Calculated properties

According to r²SCAN + T-matrix and Boltzmann transport, a vacancy on the Zn sublattice of ZnTe (zinc telluride) (charge -2, no free-carrier scattering, 1e20 defects/cm³, 300 K, relaxation-time approximation) (remark: this method missed its lab check on dopants that give free carriers; the defect's scattering is probably a little low; a lower structure may have been missed; this charge state may not be the stable one) has a 50% accumulation frequency of the lattice thermal conductivity of 0.89 THz and a Λ_ph at 50% cumulative κ_ph of 290 nm.

According to r²SCAN + T-matrix and Boltzmann transport, substitutional Si on the Zr site in monoclinic zirconium dioxide (neutral, Si relaxed off the site, 1e20 defects/cm³, 300 K, relaxation-time approximation) (remark: this method missed its lab check; the host's anharmonic force constants fit less well than usual) has a 50% accumulation frequency of the lattice thermal conductivity of 2.6 THz and a Λ_ph at 50% cumulative κ_ph of 23 nm.